| compound | symmetry | case | theory | remark | result |
|---|---|---|---|---|---|
| silver thioantimonite | #14 | p-type carriers | HSE06 with spin–orbit coupling | - | thermopower S with 1e+18 carriers/cm³ at 300 K 592 uV/K; thermopower S with 1e+19 carriers/cm³ at 300 K 396 uV/K; thermopower S with 1e+20 carriers/cm³ at 300 K 216 uV/K; thermopower S with 1e+21 carriers/cm³ at 300 K 72 uV/K |
| In6Se7 | #11 | p-type carriers | r2SCAN with spin–orbit coupling | The undoped crystal's own electrons and holes change the coefficient by 10 μV/K or more up to 10¹⁹ per cm³ at 300 K, up to 10¹⁹ at 600 K and up to 10²⁰ at 900 K, and the second set's often at heavier doping and lower temperature too. Those values, of which some even have their sign reversed, hang on the gap, and on giving electrons and holes the same relaxation time. r2SCAN usually makes a gap too narrow. HSE06 gives these bands a gap of 0.30 eV | thermopower S with 1e+18 carriers/cm³ at 300 K 63 uV/K; thermopower S with 1e+19 carriers/cm³ at 300 K 167 uV/K; thermopower S with 1e+20 carriers/cm³ at 300 K 64 uV/K; thermopower S with 1e+21 carriers/cm³ at 300 K 20 uV/K |
| SrY2S4 | #63 | electrons as charge carriers | r2SCAN with spin–orbit coupling | - | thermopower S with 1e+18 carriers/cm³ at 300 K -442 uV/K; thermopower S with 1e+19 carriers/cm³ at 300 K -248 uV/K; thermopower S with 1e+20 carriers/cm³ at 300 K -89 uV/K; thermopower S with 1e+21 carriers/cm³ at 300 K -20 uV/K |
| BaIn2O4 | #14 | p-type carriers | DFT-HSE06 | - | thermopower S with 1e+18 carriers/cm³ at 300 K 658 uV/K; thermopower S with 1e+19 carriers/cm³ at 300 K 459 uV/K; thermopower S with 1e+20 carriers/cm³ at 300 K 258 uV/K; thermopower S with 1e+21 carriers/cm³ at 300 K 40 uV/K |
| Cu2HgSiS4 | #121 | p-type carriers | HSE06 with spin–orbit coupling | - | thermopower S with 1e+18 carriers/cm³ at 300 K 606 uV/K; thermopower S with 1e+19 carriers/cm³ at 300 K 411 uV/K; thermopower S with 1e+20 carriers/cm³ at 300 K 230 uV/K; thermopower S with 1e+21 carriers/cm³ at 300 K 87 uV/K |
| Li3Ag2Ge3 | #224 | electrons as charge carriers | HSE06 with spin–orbit coupling | - | thermopower S with 1e+18 carriers/cm³ at 300 K -22 uV/K; thermopower S with 1e+19 carriers/cm³ at 300 K -22 uV/K; thermopower S with 1e+20 carriers/cm³ at 300 K -23 uV/K; thermopower S with 1e+21 carriers/cm³ at 300 K -15 uV/K |
| C5H12CuIN2S | #2 | electrons as charge carriers | HSE06 with spin–orbit coupling | - | thermopower S with 1e+18 carriers/cm³ at 300 K -544 uV/K; thermopower S with 1e+19 carriers/cm³ at 300 K -351 uV/K; thermopower S with 1e+20 carriers/cm³ at 300 K -189 uV/K; thermopower S with 1e+21 carriers/cm³ at 300 K -81 uV/K |
| cesium hypophosphite | #62 | electrons as charge carriers | r2SCAN with spin–orbit coupling | - | thermopower S with 1e+18 carriers/cm³ at 300 K -625 uV/K; thermopower S with 1e+19 carriers/cm³ at 300 K -427 uV/K; thermopower S with 1e+20 carriers/cm³ at 300 K -234 uV/K; thermopower S with 1e+21 carriers/cm³ at 300 K -71 uV/K |
| TlTbSe2 | #166 | p-type carriers | DFT-HSE06 | - | thermopower S with 1e+18 carriers/cm³ at 300 K 329 uV/K; thermopower S with 1e+19 carriers/cm³ at 300 K 148 uV/K; thermopower S with 1e+20 carriers/cm³ at 300 K 42 uV/K |
| CaGaSbO5 | #15 | electrons as charge carriers | r2SCAN with spin–orbit coupling | - | thermopower S with 1e+18 carriers/cm³ at 300 K -362 uV/K; thermopower S with 1e+19 carriers/cm³ at 300 K -176 uV/K; thermopower S with 1e+20 carriers/cm³ at 300 K -51 uV/K |
| lithium carbodiimide | #139 | electrons as charge carriers | r2SCAN with spin–orbit coupling | - | thermopower S with 1e+18 carriers/cm³ at 300 K -483 uV/K; thermopower S with 1e+19 carriers/cm³ at 300 K -288 uV/K; thermopower S with 1e+20 carriers/cm³ at 300 K -119 uV/K; thermopower S with 1e+21 carriers/cm³ at 300 K -37 uV/K |
| sodium selenate | #70 | electrons as charge carriers | HSE06 with spin–orbit coupling | - | thermopower S with 1e+18 carriers/cm³ at 300 K -407 uV/K; thermopower S with 1e+19 carriers/cm³ at 300 K -216 uV/K; thermopower S with 1e+20 carriers/cm³ at 300 K -70 uV/K |